Crystal; Space group; Case; Theory; Remark; Result
Ta₂ZrMoP₄; Pmm2; -; DFT (PBEsol); doubtful; "electron-phonon coupling constant λ 0.101; electrons' mean free path at 300 K 17.77 nm"
La₃Zn₂Si; Cmmm; on the lattice of La3Zn2Ga; r2SCAN meta-GGA; -; "electron-phonon coupling constant λ 1.057; electrons' mean free path at 300 K 2.117 nm"
copper dialuminide; P2/m; -; r2SCAN meta-GGA; -; "electron-phonon coupling constant λ 0.340; electrons' mean free path at 300 K 15.84 nm"
WMoN; P2/m; -; DFT (PBEsol); -; "electron-phonon coupling constant λ 0.695; electrons' mean free path at 300 K 3.550 nm"
In3Li; Pm-3m; on the lattice of In3Ga; DFT (PBEsol); doubtful: two programs disagree under PBEsol; electron-phonon coupling constant λ 0.829
MgHfNi₄; F4̄3m; -; r2SCAN meta-GGA; -; "electron-phonon coupling constant λ 0.305; electrons' mean free path at 300 K 5.886 nm"
HfW₂N₂; Immm; -; r2SCAN meta-GGA; -; "electron-phonon coupling constant λ 0.589; electrons' mean free path at 300 K 4.899 nm"
ordered W₀.₅Mo₀.₅; P2₁/m; -; r2SCAN meta-GGA; -; "electron-phonon coupling constant λ 0.327; electrons' mean free path at 300 K 15.45 nm"